Calculated properties

amorphous In-Zn oxide (In:Zn = 1:2), In atom (bonded to 5 O; to 6 O without the defect; 2.42 Å from the defect) at an O vacancy with one H 2.4 Å away (charge -1; as H on metal; the missing O was bonded to 2 In and 2 Zn; the metals nearest to the vacant site are In at 1.8 Å, Zn at 2.2 Å, In at 2.4 Å, Zn at 2.4 Å and Zn at 3.5 Å)
functional: r2SCAN
remark: not checked against measurements; a learned potential made the glass; it may ionize in a larger cell; metals trap two of the electrons, and in HSE06 such forms are almost never as stable as charge +1; without the cell's charged background, about 0.2 eV higher per unit of positive charge; with the core hole its sign may differ
initial-state In 1s binding-energy shift (relative to its element's mean in the defect-free film): -0.01 eV
initial-state In 1s binding-energy shift (relative to the same atom without the defect): 0.32 eV

a-In–Ga–Zn–O with cation ratio In:Ga:Zn = 4:1:1, In atom (bonded to 6 O; 3.98 Å from the defect) at an O vacancy with one H 3.5 Å away (charge -1; as H on metal; the missing O was bonded to 2 In and 1 Ga; the metals nearest to the vacant site are In at 1.7 Å, In at 1.8 Å, In at 2.1 Å, In at 3.0 Å and In at 3.6 Å)
functional: r2SCAN
remark: not checked against measurements; a learned potential made the glass; it may ionize in a larger cell; metals trap two of the electrons, and in HSE06 such forms are almost never as stable as charge +1; without the cell's charged background, about 0.2 eV higher per unit of positive charge; with the core hole its sign may differ
initial-state In 1s binding-energy shift (relative to its element's mean in the defect-free film): 0.02 eV
initial-state In 1s binding-energy shift (relative to the same atom without the defect): 0.21 eV

amorphous indium gallium oxide with an atomic In:Ga ratio of 3:1, In atom (with a share of the trapped electrons; neighbours O at 2.12, 2.18, 2.19, 2.22 and 2.29 Å; nearest metal In at 3.07 Å; 2.4 Å from the defect) at an O vacancy (charge 0; the missing O was bonded to 4 In; nearest metals In at 1.7 Å, In at 2.2 Å, In at 2.4 Å, In at 2.8 Å and In at 3.3 Å)
functional: r2SCAN
remark: not checked against measurements; a learned potential made the glass; it may ionize in a larger cell; with the core hole its sign may differ
initial-state In 1s binding-energy shift (relative to its element's mean in the defect-free film): 0.32 eV
initial-state In 1s binding-energy shift (relative to the same atom without the defect): 0.14 eV

a-In–Ga–Zn–O with cation ratio In:Ga:Zn = 3:2:1, In atom (bonded to 5 O; 3.64 Å from the defect) at interstitial H (charge -1; as H on metal; nearest metals Ga at 1.7 Å, Ga at 1.9 Å, Ga at 2.8 Å, Ga at 2.9 Å and In at 3.3 Å)
functional: r2SCAN
remark: not checked against measurements; a learned potential made the glass; usually not the lowest form at this charge; without the cell's charged background, about 0.2 eV higher per unit of positive charge; with the core hole its sign may differ
initial-state In 1s binding-energy shift (relative to its element's mean in the defect-free film): 0.13 eV
initial-state In 1s binding-energy shift (relative to the same atom without the defect): -0.05 eV